Simulation summary

[MS-B86bl] trigonal ordered Mg0.125Cd0.5Zn0.375Se (P3m1, No. 156): calculated Eg = 1.04 eV
[PBEsol+DMFT] Fe5Si (P-62m): largest persistent d-electron local moment in the paramagnet = 0.784 Bohr magnetons, largest equal-time local magnetic moment of any d shell = 1.920 Bohr magnetons, mass enhancement m*/m = 2.043
[PBEsol] Rb2ScSbSe4 (P2/m): bulk modulus = 40 GPa
[r2SCAN+D4] hexagonal magnesium sulphide (P63mc, No. 186), starting from the P63mc structure: calculated Eg = 4.20 eV
[PBEsol] monoclinic osmium indium oxide (OsInO4) (P21/c, No. 14): net magnetic moment μ = 0.07 μB per atom
[rSCAN] PtS (P42/mmc): calculated minimum direct band gap = 0.735 eV [lab value: optical gap = 0.8 eV (300 K, direct)]
[PET-OMAD-S (machine-learned potential)] LiCd2GaTe4 (I-42m): C44 = 18.40 GPa, isotropic Poisson ratio (VRH) = 0.329, vL (polycrystal) = 3.108 km/s, vt (polycrystal) = 1.568 km/s, θD^el = 165.2 K
[r2SCAN] rhombohedral magnesium manganese fluoride (MgMnF6) (R-3, No. 148), at 10 GPa: largest on-site spin moment = 2.748 Bohr magnetons